First-principles data

According to r2SCAN, Cs3Cu3Se4 (Immm) has a crystal density of 5.06 g/cm3, a signed distance to the hull of all other phases (positive above) of 50 meV/atom, a cohesive energy Ec of 3.14 eV atom⁻¹ and a Fermi-level density of states of 0.45 per eV per atom.
According to r2SCAN+rVV10, NaRhS2 (R-3m) has a crystal density of 4.55 g/cm3, a signed distance to the hull of all other phases (positive above) of 9 meV/atom and a cohesive energy Ec of 4.20 eV atom⁻¹.
According to r2SCAN, Mg2MnPt3 (P4/mmm) has a theoretical energy gap of 0.00 eV.
At the PBEsol+DMFT at 600 K level, Sr2VO3Cl (P4/nmm) (double counting: following, kelvin: 600) shows a share of the density of states projected onto magnetic ions at the poorer edge of that gap of 83 %.